Compound, Symmetry, Case, Method, Remark, Result
wurtzite zinc oxide, "P6_3mc, hexagonal", "Ag-on-Zn substitution next to a N-on-O substitution (Ag_Zn–N_O), charge +2, spin 1, about Cs symmetry, nucleus: Zn with 4 O at 1.92 to 2.11 Å, 2.89 Å from the atom with the most spin, mean of 2 alike", PBEsol on HSE06 geometries, -, CQ(⁶⁷Zn) 40.7 MHz; Voronoi spin population of the atom 0.021 electrons
bixbyite indium(III) oxide, -, "Zn-on-In substitution next to a Zn-on-In substitution (Zn_In–Zn_In), charge -1, spin 1/2, on the In site with 6 O at a mean 2.18 Å and the In site with 6 O at a mean 2.19 Å, about C1 symmetry, nucleus: Zn with 6 O at 2.07 to 2.25 Å, part of the defect, 2.07 Å from the atom with the most spin", PBEsol on HSE06 geometries, "this charge is never the stable one; the sign means little, as η is near 1", CQ(⁶⁷Zn) 4.49 MHz
InGaZnO4 (IGZO), "P2/m, monoclinic", "W-on-In substitution (W_In), Ga and Zn ordered in rows, charge +1, spin 1, on the In site with 6 O at a mean 2.19 Å, about C2h symmetry, nucleus: Zn with 4 O at 1.96 to 2.04 Å, 3.55 Å from the atom with the most spin, mean of 4 alike", DD-PBE0 on HSE06 geometries, sensitive to the k-mesh, CQ(⁶⁷Zn) 7.93 MHz; Voronoi spin population of the atom 0.002 electrons